Computed values

NiCu5 [Amm2] was studied in r2SCAN meta-GGA, where its density of states N(E) averaged over approximately EF ± 0.4 eV equals 0.496 states/eV per atom.
Within SCAN+rVV10, a neutral molybdenum vacancy defect in orthorhombic MoCoP [#62] (24-atom supercell, referenced to the pure elements) (remark: doubtful: it includes the strain energy of another functional's geometry) is found to have a formation energy of 1.03 eV.